First-principles data

| formula | symmetry | system | method | remark | result |
|---|---|---|---|---|---|
| Rh2O3(II)-type Fe2O3 | - | tin atom occupying an iron lattice site (Sn_Fe), site fraction 1/16 | r2SCAN+rVV10 | doubtful: the moment doesn't fit the electron count, so bands are partly filled on this k-mesh | cell spin magnetic moment 73.51 μ_B; maximum atom-resolved spin moment 4.040 μ_B |
| B2 FeAl | - | niobium atom occupying an aluminum lattice site (Nb_Al), site fraction 1/16 | PBEsol | doubtful | cell spin magnetic moment 9.176 μ_B |
| rubidium potassium mercury telluride (RbKHgTe) | No. 216 | strontium atom occupying a potassium lattice site (Sr_K), site fraction 1/8 | HSE06 | doubtful | cell spin magnetic moment 1 μ_B |
| V2Pd intermetallic | No. 227 | cobalt atom occupying a palladium lattice site (Co_Pd), site fraction 1/8 | GAM | doubtful | cell spin magnetic moment 2.974 μ_B |
| InAlPSb | No. 1 | neutral indium-site vacancy (V_In) (site 2 of 4), calculated in a cell of 32 atoms | EV93 | doubtful: the moment doesn't fit the electron count, so bands are partly filled on this k-mesh | cell spin magnetic moment 1.882 μ_B; maximum atom-resolved spin moment 0.226 μ_B |
| rubidium cobalt nickel sulfide (Rb2Co2NiS4) | No. 69 | neutral cobalt-site vacancy (V_Co), calculated in a cell of 36 atoms | vdW-DF2 | - | cell spin magnetic moment 9.004 μ_B; maximum atom-resolved spin moment 1.125 μ_B |
| Fr3LuF6 | I4/m | neutral Fr vacancy (6-fold site), 30-atom cell | RS-DDH | - | cell spin magnetic moment 1 μ_B |
| strontium aluminum oxide (SrAl2O4) | No. 40 | nitrogen atom occupying an oxygen lattice site (N_O) (site 1 of 3), doped with 3.12% nitrogen | mBEEF | - | cell spin magnetic moment 1 μ_B; maximum atom-resolved spin moment 0.554 μ_B |